* the reaction Mo(NH2)F4* → MoF4* + NH2* on Mo/N-terminated β-Mo2N(001): rev-vdW-DF2 (remark: the program warned about an electronic state) molybdenum-nitrogen distance in the activated complex (bond being broken) 2.62 Å, absolute value of the transition-state imaginary frequency, frozen slab 217 cm⁻¹, net atomic Bader charges summed over the adsorbate in the transition state -1.45 e, zero-point energy correction to the forward activation energy -0.04 eV